[LDA] orthorhombic Si4C3Ge (space group Pmm2, orthorhombic), under 2 GPa pressure: computed band-gap energy = 0.0 eV